Formula; Symmetry; Theory; Cell volume per atom [Å^3/atom]
Ba3Sr2CdO6; Pmmm; SevenNet-l3i5 (machine-learned potential); 19.5
Ag3NbTe3S; R3m; LDA; 28.0